Simulation summary

## amorphous In-Ga-Zn-O (In:Ga:Zn = 4:2:3), In atom (bonded to 5 O and 1 H; to 6 O without the defect; 2.27 Å from the defect) at an O vacancy holding one H (charge -1; as H on metal; the missing O was bonded to 3 In and 1 Zn; nearest metals In at 2.2 Å, In at 2.2 Å, Zn at 2.3 Å, In at 2.3 Å and Ga at 3.2 Å)
HSE06 on r2SCAN geometries results
remark: such values missed their lab check, which had only other elements; a learned potential made the glass; it may ionize in a larger cell; metals trap two of the electrons, and in HSE06 such forms are almost never as stable as charge +1; the sign means little, as η is near 1
QCC C_Q for In-115: -156 MHz